Simulation summary

Calculations on a regular In-O bond near the interface of Al2O3 on In-terminated InP(001) (0.5 Å into the amorphous Al2O3 from interface 1, the upper cation-terminated (001) face of InP against Al2O3, total charge 0, reaction: In-O + H2 → In-H + H-O) with HISS (remark: one path at one site in one model; the bonds that change differ from those named; may include a change elsewhere in the stack; not checked against measurements) yield an energy of the initial state relative to the neutral site alone and H2 in the gas of 0.58 eV and an energy of the transition state relative to the neutral site alone and H2 in the gas of 0.93 eV.